Computed values

DFT (PBEsol) run on orthorhombic Ca5Se4Te (Immm, no. 71) finished: hole conductivity effective mass (directional harmonic mean) = 0.386 m₀, modulus of rigidity (Hill average) = 32.34 GPa, E_VRH = 79.55 GPa, Poisson's ratio from the Hill-averaged bulk and shear moduli = 0.230, longitudinal wave velocity of the polycrystalline aggregate = 4.775 km/s
HISS+SOC run on tetragonal AlCuIn4S8 (P-42m, no. 111) (remark: doubtful) finished: hole conductivity effective mass (directional harmonic mean) = 1.955 m₀
DFT (PBEsol) run on monoclinic Al5InO18Y6 (Cm, no. 8) (remark: doubtful) finished: hole conductivity effective mass (directional harmonic mean) = 1.758 m₀
TPSS run on trigonal Al4In2P3Sb3 (P3m1, no. 156) finished: hole conductivity effective mass (directional harmonic mean) = 0.226 m₀
SOGGA run on triclinic AgKMgSSe (P-1, no. 2) finished: hole conductivity effective mass (directional harmonic mean) = 0.643 m₀
r2SCAN meta-GGA run on monoclinic lanthanum orthoantimonate (LaSbO4) (C2/c, no. 15) (remark: doubtful) finished: hole conductivity effective mass (directional harmonic mean) = 2.000 m₀
TASK run on hexagonal BaOPoZn (P6_3mc, no. 186) finished: hole conductivity effective mass (directional harmonic mean) = 0.306 m₀
GLLB-SC run on HfTi2SiC4 (P3m1) finished: hole conductivity effective mass (directional harmonic mean) = 1.840 m₀
DFT (PBEsol) run on rhombohedral CuNbO3 (R-3, no. 148) (remark: doubtful) finished: hole conductivity effective mass (directional harmonic mean) = 3.885 m₀
DFT (PBEsol) run on tetragonal silver aluminum ditelluride (AgAlTe2) (P-4m2, no. 115) finished: hole conductivity effective mass (directional harmonic mean) = 0.198 m₀, modulus of rigidity (Hill average) = 16.44 GPa, E_VRH = 44.48 GPa, elastic tensor component C11 = 77.58 GPa, elastic tensor component C12 = 29.35 GPa
DFT (PBEsol) run on orthorhombic Cs2Pt3Te4 (Fmmm, no. 69) finished: hole conductivity effective mass (directional harmonic mean) = 0.494 m₀, modulus of rigidity (Hill average) = 7.08 GPa, E_VRH = 18.83 GPa, Poisson's ratio from the Hill-averaged bulk and shear moduli = 0.330, longitudinal wave velocity of the polycrystalline aggregate = 1.911 km/s
MVS run on tetragonal AuK5O2Se (P4/mmm, no. 123) (remark: doubtful) finished: hole conductivity effective mass (directional harmonic mean) = 2.470 m₀